At the r²SCAN level, Zn4SeS3 (R3m) (at 300 K) shows a median free path (heat carriers) of 250 nm, a median speed (heat carriers) of 2.6 km/s and a median lifetime (heat carriers) of 89 ps.
At the r²SCAN level, tetragonal HfO4Sn (I-4m2) (at a temperature of 600 K) shows a median free path (heat carriers) of 21 nm, a median speed (heat carriers) of 2.9 km/s and a median lifetime (heat carriers) of 6.5 ps.
According to r²SCAN+rVV10, monoclinic NaRb3S6Th2 (C2/m) (at a temperature of 600 K) has a median free path (heat carriers) of 11 nm, a median speed (heat carriers) of 1.8 km/s and a median lifetime (heat carriers) of 5.1 ps.
At the r²SCAN level, orthorhombic N2O3Ti3 (Cmc21) (at a temperature of 600 K) shows a median free path (heat carriers) of 21 nm, a median speed (heat carriers) of 4.1 km/s and a median lifetime (heat carriers) of 3.8 ps.
According to r²SCAN+rVV10, monoclinic In2S5 (Cc) (at a temperature of 300 K) has a median free path (heat carriers) of 6.8 nm, a median speed (heat carriers) of 1.6 km/s and a median lifetime (heat carriers) of 4.5 ps.
According to r²SCAN+rVV10, cubic Ca3P2 (Ia-3) (at a temperature of 600 K) has a median free path (heat carriers) of 25 nm, a median speed (heat carriers) of 2.7 km/s and a median lifetime (heat carriers) of 9.1 ps.
According to r²SCAN+U, trigonal NiO6SnTe (P-31c) (at a temperature of 300 K) has a median free path (heat carriers) of 130 nm, a median speed (heat carriers) of 3.7 km/s and a median lifetime (heat carriers) of 28 ps.
At the r²SCAN+rVV10 level, CsBaPS4 (Pnma) (at 300 K) shows a median free path (heat carriers) of 13 nm, a median speed (heat carriers) of 1.6 km/s and a median lifetime (heat carriers) of 8.3 ps.
According to r²SCAN, monoclinic Er2O5Si (P21/c) (at a temperature of 600 K) has a median free path (heat carriers) of 7.2 nm, a median speed (heat carriers) of 2.6 km/s and a median lifetime (heat carriers) of 2.8 ps.
At the r²SCAN level, Mg3PdO2(BO3)2 (C2/m) (at 600 K) shows a median free path (heat carriers) of 19 nm, a median speed (heat carriers) of 4.0 km/s and a median lifetime (heat carriers) of 4.6 ps.
According to r²SCAN+rVV10, monoclinic Ca6Se5 (C2/m) (at a temperature of 300 K) has a median free path (heat carriers) of 47 nm, a median speed (heat carriers) of 2.5 km/s and a median lifetime (heat carriers) of 17 ps.
According to r²SCAN, orthorhombic BaIn2O4 (Pnma) (at a temperature of 600 K) has a median free path (heat carriers) of 14 nm, a median speed (heat carriers) of 2.7 km/s and a median lifetime (heat carriers) of 5.2 ps.
According to r²SCAN+rVV10, rhombohedral Bi2Se3 (R-3m) (at 300 K) has a median free path (heat carriers) of 34 nm, a median speed (heat carriers) of 1.5 km/s and a median lifetime (heat carriers) of 23 ps.
At the r²SCAN+U+rVV10 level, monoclinic FeI2 (C2/m) (at a temperature of 300 K) shows a median free path (heat carriers) of 9.8 nm, a median speed (heat carriers) of 1.6 km/s and a median lifetime (heat carriers) of 5.5 ps.
At the r²SCAN level, monoclinic Ag2O5Te (Cc) (at a temperature of 300 K) shows a median free path (heat carriers) of 4.2 nm, a median speed (heat carriers) of 1.9 km/s and a median lifetime (heat carriers) of 2.8 ps.
At the r²SCAN level, monoclinic BaIrLa2O8 (P2/m) (at a temperature of 300 K) shows a median free path (heat carriers) of 14 nm, a median speed (heat carriers) of 2.4 km/s and a median lifetime (heat carriers) of 5.8 ps.
According to r²SCAN+rVV10, rhombohedral Br3Y (R-3) (at a temperature of 300 K) has a median free path (heat carriers) of 11 nm, a median speed (heat carriers) of 1.3 km/s and a median lifetime (heat carriers) of 7.6 ps.
At the r²SCAN+rVV10 level, triclinic Al2MgSe2Te2 (P1) (at a temperature of 600 K) shows a median free path (heat carriers) of 40 nm, a median speed (heat carriers) of 2.1 km/s and a median lifetime (heat carriers) of 18 ps.
According to r²SCAN+rVV10, tetragonal AlInSe2 (I4/mcm) (at a temperature of 600 K) has a median free path (heat carriers) of 3.9 nm, a median speed (heat carriers) of 2.3 km/s and a median lifetime (heat carriers) of 1.6 ps.
According to r²SCAN+rVV10, orthorhombic Sc2Se2Te (Immm) (at a temperature of 300 K) has a median free path (heat carriers) of 30 nm, a median speed (heat carriers) of 2.3 km/s and a median lifetime (heat carriers) of 14 ps.
According to r²SCAN+rVV10, orthorhombic AlBa3Sb3 (Cmce) (at a temperature of 600 K) has a median free path (heat carriers) of 12 nm, a median speed (heat carriers) of 1.6 km/s and a median lifetime (heat carriers) of 6.5 ps.
According to r²SCAN, rhombohedral CaO2Sr (R-3m) (at a temperature of 300 K) has a median free path (heat carriers) of 32 nm, a median speed (heat carriers) of 3.4 km/s and a median lifetime (heat carriers) of 8.3 ps.
At the r²SCAN level, monoclinic AsAuSi (C2) (at a temperature of 600 K) shows a median free path (heat carriers) of 85 nm, a median speed (heat carriers) of 2.1 km/s and a median lifetime (heat carriers) of 36 ps.
At the r²SCAN+rVV10 level, monoclinic Cl6Pb2Pd (P21/c) (at a temperature of 300 K) shows a median free path (heat carriers) of 14 nm, a median speed (heat carriers) of 1.4 km/s and a median lifetime (heat carriers) of 8.4 ps.
At the r²SCAN level, orthorhombic Rh5Ti3 (Pbam) (at a temperature of 600 K) shows a median free path (heat carriers) of 6.2 nm, a median speed (heat carriers) of 2.3 km/s and a median lifetime (heat carriers) of 2.5 ps.
At the r²SCAN+rVV10 level, monoclinic SeTeZn2 (Cm) (at a temperature of 300 K) shows a median free path (heat carriers) of 110 nm, a median speed (heat carriers) of 2.1 km/s and a median lifetime (heat carriers) of 52 ps.
According to r²SCAN+U, rhombohedral CrF3 (R-3c) (at a temperature of 300 K) has a median free path (heat carriers) of 35 nm, a median speed (heat carriers) of 3.7 km/s and a median lifetime (heat carriers) of 8.1 ps.
At the r²SCAN level, 2H-CuO2Y (at a temperature of 600 K) shows a median free path (heat carriers) of 76 nm, a median speed (heat carriers) of 3.3 km/s and a median lifetime (heat carriers) of 18 ps.
According to r²SCAN, tetragonal Hf2NiRuSb2 (I-42d) (at a temperature of 300 K) has a median free path (heat carriers) of 71 nm, a median speed (heat carriers) of 2.5 km/s and a median lifetime (heat carriers) of 23 ps.
At the r²SCAN level, trigonal CF2Y2 (P-3m1) (at a temperature of 300 K) shows a median free path (heat carriers) of 19 nm, a median speed (heat carriers) of 3.3 km/s and a median lifetime (heat carriers) of 5.5 ps.
According to r²SCAN, orthorhombic Al2CO (Pna21) (at a temperature of 600 K) has a median free path (heat carriers) of 16 nm, a median speed (heat carriers) of 4.8 km/s and a median lifetime (heat carriers) of 3.1 ps.
According to r²SCAN+rVV10, Ba2SrCaSe4 (P2/m) (at 300 K) has a median free path (heat carriers) of 36 nm, a median speed (heat carriers) of 1.9 km/s and a median lifetime (heat carriers) of 17 ps.